First-principles data

When a ZnSc3N(10-10) slab [#167] (5.3 Å thick film) is calculated with optB88-vdW, the work function is 2.38 eV.